Calculated properties

* LaPtAg₂ (Cmcm, No. 63): r²SCAN calculated band gap 0.00 eV
* Mg₆Sn₂Ge (Immm, No. 71): HSE06 calculated band gap 0.38 eV
* Ag₂FeBr₄ (I-42m, No. 121): HSE06 calculated band gap 2.78 eV
* MgCd2O3 (Cmc21): HSE06 calculated band gap 2.28 eV